Q: What does N12 give for hexagonal InPtTh in P-62m (remark: doubtful: it includes the strain energy of another functional's geometry)?
A: The enthalpy of formation is -1.0 eV atom⁻¹.

Task: estimate the HSE06 result for Nb3VGa2C2 in P3m1 (remark: doubtful: it includes the strain energy of another functional's geometry).
Answer: enthalpy of formation -0.6 eV atom⁻¹

Q: What does HISS give for the (110) surface of tetragonal Zn2RuSc2 in I4/mmm (9.1 Å film)?
A: The theoretical E_gap is 0.0 eV.

Q: What does r2SCAN+D3(BJ)-ATM give for the (100) surface of tetragonal MoFr2OCl5 in I4mm (3.6 Å film)?
A: The maximum local spin moment is 0.467 Bohr magnetons.

Q: What does r2SCAN give for the (001) surface of tetragonal CrBr2 in P42/mnm (5.6 Å film)?
A: The net magnetic moment μ is 1.3 μ_B/atom.

Task: estimate the r2SCAN result for a neutral Al vacancy in Ti2NiAl in I4/mmm (32-atom cell).
Answer: mean outward NN displacement Δr around the defect -0.065 Å and largest displacement of a host atom 0.068 Å

Q: What does HSE03 give for a neutral Mg monovacancy (VMg) in tetragonal Ag2MgCa3 in P4/mmm (24-atom cell)?
A: The D(E) averaged from about 0.4 eV below to about 0.4 eV above E_F is 0.614 states/eV per atom.

Task: estimate the PET-OMat-S (machine-learned potential) result for the (100) surface of TiCoPtGa in I-4m2 (5.8 Å film).
Answer: surface energy per unit area 1.9 J/m²

Task: estimate the PBEsol result for neutral Al on the Co site (AlCo) in tetragonal Al2Co in P4/mmm (24-atom cell).
Answer: D(E) averaged from about 0.4 eV below to about 0.4 eV above E_F 0.493 states/eV per atom

Task: estimate the HSE06 result for tetragonal Ir4ZrMg3 in P4/mmm.
Answer: D(E) averaged from about 0.4 eV below to about 0.4 eV above E_F 0.285 states/eV per atom

Task: estimate the HSE06 result for hexagonal In2RaP2 in P63/mmc.
Answer: theoretical largest E_g near the Fermi energy 0.468 eV and theoretical occupied-unoccupied gap 0.468 eV

Q: What does r2SCAN give for tetragonal RhRuCaAs2 in I-4m2?
A: The V/N is 19 Å^3/atom.